formula & space group & system & theory & remark & result \\
\hline
Si-C bond breaking by HF in the water-solvated Si(OH)3-CH3 cluster model of a low-permittivity organosilicate & - & with 1 more explicit water and 1 M etchant, adduct-forming associative path & DLPNO-CCSD(T)/CBS//B3LYP-D4 plus ωB97M-V/SMD solvation & this method missed its lab check & ΔG‡(25 °C, largest rise from reactants or any earlier minimum) 175.4 kJ mol⁻¹; log10 of the Eyring rate constant per bond (s⁻¹) at 25 °C and 1 M etchant -17.9 \\
Si vacancy decorated with 3 H atoms near the interface of Si3N4 on Si(001) & - & depth in Si = 1.2 Å, relative to interface 1 & r2SCAN & one site in one model; includes a wider rearrangement of the stack; its rebonding leaves an atom further out short of a bond; not checked against measurements & binding energy of 3 H relative to free atoms (positive = bound), in charge state 0 before and after 8.27 eV \\
gaseous Ge(hmds)2 & - & name: bis(bis(trimethylsilyl)amido)germanium & binary-encounter-Bethe (BEB) theory on Hartree-Fock orbitals with an ωB97M-V threshold & not checked against measurements & electron kinetic energy at the ionisation cross-section peak (E_peak) 72 eV \\
SiH2Cl adsorbed on Si-terminated MnP-type RhSi(011) (axes b < a < c) precovered with 12.6 Si per nm² & - & 1.58 nm² cell & rev-vdW-DF2 & this method missed its lab check on clean surfaces; the search may have missed a lower arrangement of the layer & formation energy w.r.t. SiH4(g) + HCl(g) + H2(g) -1.51 eV \\
step HCOOH* → HCOO* + H* on hfac-precovered Rh(211) (1.7 hfac/nm²) & - & 1.78 nm² cell, hfac: hexafluoroacetylacetonate & RPBE//rev-vdW-DF2 & not checked against measurements; the layer has a lower arrangement that the search missed; the search may have missed a lower arrangement of the layer & ΔE_rxn (species adsorbed separately) -0.76 eV \\
clean, 2×1-reconstructed (001) face of silicon & - & band of the scissor of GeH2 bonded to two Ge (mixed with the scissor of GeH2 bonded to Ge; one mode per cell) at the reacting site after the step Ge2H6(g) → Ge2H5* + H* (at the two atoms of one dimer (bare Si and bare Ge)), cell covering 2.4 square nanometres & PBEsol & not checked against measurements; the product may have lower forms & out-of-plane IR intensity per cell 40 km/mol \\
NiCl on Ni/Si-terminated NiSi(111) with 5.2 preadsorbed I atoms/nm² & - & 1.16 nm² of surface per periodic cell & rev-vdW-DF2 & the layer rearranges into a higher form than its reference, and a lower one may exist & net Bader charge of the adsorbate -0.73 e; work function shift upon adsorption -0.07 eV; harmonic ν_max of the adsorbate 281 cm⁻¹ \\
non-crystalline In-Zn oxide of metal composition In:Zn = 5:1 & - & In atom (bonded to 5 O; 2.57 Å from the defect) at an O vacancy (charge +2; the missing O was bonded to 3 In and 1 Zn; nearest metals Zn at 2.1 Å, In at 2.4 Å, In at 2.5 Å, In at 2.6 Å and In at 3.1 Å) & r2SCAN & not checked against measurements; a learned potential made the glass; without the cell's charged background, about 0.2 eV higher per unit of positive charge; with the core hole its sign may differ & initial-state contribution to the In 1s binding energy shift from the average over In atoms in the defect-free film 0.07 eV; defect-induced initial-state shift in the In 1s binding energy of the same atom -0.21 eV \\
Si-N bond breaking by HF(aq) in SiCN modeled as a SiF3-NHCH3 cluster & - & associative pathway, 3 additional explicit waters, etchant concentration 1 mol/L & DLPNO-CCSD(T)/CBS//B3LYP-D4 plus ωB97M-V/SMD solvation & this method missed its lab check & Gibbs energy of the fourth transition state relative to the separated reactants, Si-N breaks and 3 H transfers, 25 °C 1.5 kJ mol⁻¹; relative Gibbs energy of the post-reaction complex (25 °C, separated reactants as zero) -106.1 kJ mol⁻¹ \\
gaseous HfF3 & - & name: hafnium trifluoride & binary-encounter-Bethe (BEB) theory on G0W0 levels//ωB97X-D3(BJ) & not checked against measurements & total electron impact ionisation cross-section at 10 eV 0.232 Å²; total electron impact ionisation cross-section at 12 eV 0.476 Å²; total electron impact ionisation cross-section at 15 eV 0.763 Å²; total electron impact ionisation cross-section at 20 eV 2.12 Å²; total electron impact ionisation cross-section at 30 eV 4.31 Å²; total electron impact ionisation cross-section at 50 eV 6.44 Å² \\
parallel bilayer of CdI2-type ZnBr2 on ZrS2 sliding from AbC AbC to AbC BcA stacking & - & registry given bottom first, anions in caps, strained to a shared lattice constant a & optB86b-vdW & not checked against measurements; sensitive to the choice of valence shells & interlayer binding energy in AbC AbC stacking 19.29 meV Å⁻²; sliding activation energy out of AbC AbC stacking 18.07 meV per unit cell; areal sliding energy barrier out of AbC AbC stacking 1.537 meV Å⁻²; sliding energy barrier from AbC BcA stacking 6.15 meV per unit cell; peak interlayer shear stress out of AbC AbC stacking 314 MPa \\
glassy Ga2O3 & - & O atom (neighbours Ga at 1.84 Å (which has 4 O), Ga at 1.99 Å (4 O), Ga at 2.03 Å (5 O)), no defects, quench #5, broadening = 1 eV, energy calibrated to expt. ZnO peak & r²SCAN with half a core hole & such values missed their lab check; a learned potential made the glass & rising-edge energy at 0.25 Mb in the O K-edge absorption spectrum 532.30 eV; E_centroid (O K-edge XAS, 528–548 eV) 538.93 eV; O K-edge XAS peak position (1st of 2 peaks) 534.0 eV; O K-edge XAS peak position (peak 2 of 2) 539.4 eV \\
MgO & - & complex formed by a Sc atom occupying a Mg lattice site and a B atom occupying a Mg lattice site, charge -1, spin 1/2, about Cs symmetry, nucleus: O with 5 Mg at 1.96 to 2.06 Å, 2.73 Å from the atom with the most spin, mean of 2 alike & PBEsol on HSE06 geometries & - & ¹⁷O isotropic hyperfine coupling constant -39.9 MHz; axial component of the ¹⁷O hyperfine tensor, (A∥ − A_iso)/2 -4.15 MHz; nuclear quadrupole coupling constant of ¹⁷O 1.30 MHz; atomic spin population (Voronoi partitioning) 0.037 electrons \\
outward diffusion of O at the Ru(10-11) surface & - & 1.5 O atoms/nm², from its most stable site 2.15 to 4.3 Å deep to that up to 2.15 Å deep & RPBE + harmonic transition-state theory on rescaled rev-vdW-DF2 geometries and vibrations & the same calculation in rev-vdW-DF2 missed its lab check & log₁₀(k/s⁻¹) at 200 °C -0.5; log₁₀(k/s⁻¹) at 300 °C 1.9; log₁₀(k/s⁻¹) at 400 °C 3.5 \\
S-substituted polar orthorhombic Hf0.5Zr0.5O2 (Pca2_1) with S on 1.56% of the anion sites & - & zero external stress, random alloy modelled by one Hf16Zr16O63S SQS & HSE06 & not checked against measurements & lattice constant a 5.272 Å; b 5.065 Å; c-axis lattice constant 5.081 Å \\
additional iridium atom in the amorphous Sc2O3 matrix & - & EF = Eg/2 above the VBM & r2SCAN & not checked against measurements; a learned potential made the glass & most stable charge state 1 e \\
the third transition state in the aqueous cleavage of the Si-H bond of SiH(CH3)2-H (a cluster model of hydrogen-rich SiC or SiCO) by F⁻ & - & 3 further explicit waters, etchant at 1 mol/L, associative path; at this point: H transfer & ωB97M-V/SMD//B3LYP-D4 & - & q_IAO(central Si) 1.48 e; IAO charge q(H) of the leaving atom -0.48 e \\
clean bixbyite In2O3(111) surface & - & N atom (bonded to 2 C and Hf; one of 2 alike) of intact adsorbed Hf(NMe2)4, adsorbed at a surface density of 0.56 × 10¹⁴ per cm² & PBEsol ΔSCF on r²SCAN+rVV10 geometries & not checked against measurements & N 1s BE shift from N attached to 2 C and one Hf in TDMAHf vapor -0.02 eV \\
V_O–H complex near the interface of Al2O3 with As-terminated In0.5Ga0.5As(001) & - & a-Al2O3, 1.0 Å from interface 1 = upper As-terminated In0.5Ga0.5As(001) surface in contact with Al2O3 & HSE06 & one site in one model; the glass itself may hold the carrier; this method missed its lab check & energy of the +1/-1 transition level relative to the valence-band edge of In0.5Ga0.5As 0.47 eV \\
AlN(10-10)-supported Co_6 cluster (bare support) & - & most stable cluster geometry obtained, surface reaction not included & HSE06+D3(BJ)//r²SCAN+rVV10 & the same calculation in r2SCAN+rVV10 missed its lab check; a larger cell may hold a lower, longer shape & energy gain per atom on clustering of isolated adatoms (positive if clustering is favorable) 0.47 eV; binding energy per atom relative to free atoms (positive = bound) 2.82 eV; binding energy relative to separate adsorbed clusters of 4 and 2 atoms (positive if bound) 0.69 eV \\
amorphous In-Ga-Zn oxide (In:Ga:Zn = 2:3:1) & - & 36 Ga atoms, defect-free, quenched sample 3 & r²SCAN with semicore states & such values missed their lab check; a learned potential made the glass & avg. ⁷¹Ga QCC magnitude (C_Q, all sites) 16.4 MHz; average magnitude of C_Q(⁷¹Ga) for the 22 Ga atoms bonded to 4 O 17.7 MHz; average magnitude of C_Q(⁷¹Ga) for the 14 Ga atoms bonded to 5 O 14.3 MHz \\
exchange reaction Ti(CH3)2F2(g) + Al(CH3)3(g) → Ti(CH3)3F(g) + Al(CH3)2F(g) & - & - & PW6B95-D3(BJ)//ωB97X-D3(BJ) & not checked against measurements & ΔrH(298 K) 20.2 kJ mol⁻¹ \\
Ni3Si & Pm-3m & cleavage on the (111) plane, L12 structure, cut between atomic planes 2.00 Å apart, with Ni and Si outermost on both sides & PBEsol on rescaled r²SCAN geometries & not checked against measurements; may be of another magnetic state & relaxed cleavage energy (sum over both faces, 1×1 cell) 4.57 J/m²; unrelaxed cleavage energy (total for both faces) 4.59 J/m²; σ_max of the rigid traction–separation curve (estimated at the r²SCAN peak position) 34.1 GPa \\
gaseous Co(CO)2(NO)(NCMe) & - & name: (acetonitrile)dicarbonyl(nitrosyl)cobalt & PBE0-D3(BJ)//ωB97X-D3(BJ) & not checked against measurements & VDE of the anionic complex of weakly interacting fragments 2.53 eV \\